Formula & Space group & Functional & Formation energy per atom [eV/atom] \\
\hline
Cl5 Pb1 Y1 & Pna2$_1$, No. 33 & r²SCAN+rVV10 & -2.2 \\
L12 TaIr3 & Pm-3m & r²SCAN & -0.8 \\
Eu1 O6 Sb1 Ti1 & P312, No. 149 & r²SCAN & -2.6 \\
TaNiPt & Pmma & r²SCAN & -0.6 \\
Al2 C2 U1 & P$\bar{3}$m1, No. 164 & r²SCAN & -0.3 \\
Mg1 Tl1 Zr2 & P4/mmm, No. 123 & r²SCAN & -0.1 \\
As1 O6 Te1 Tl1 & Imma, No. 74 & r²SCAN & -1.1 \\
Co1 Fe1 Mn1 Ni1 & P4mm, No. 99 & r²SCAN & -0.2 \\